With r2SCAN+rVV10, we obtain for an isolated Co adatom on Ta(110) whose top layer contains Ag at a fraction of 1/4 (remark: functionals disagree on its spin; the added element's arrangement is assumed) a nearest-neighbor Ta distance at the lowest-energy site of 2.42 Å, a height above the topmost atom of the clean surface at the most stable adsorption site of 1.63 Å, a QTAIM (Bader) charge at the minimum-energy site of -0.57 e and a magnitude of the Hirshfeld atomic spin population N↑ − N↓ of the adatom at the minimum-energy site of 1.51 Bohr magnetons.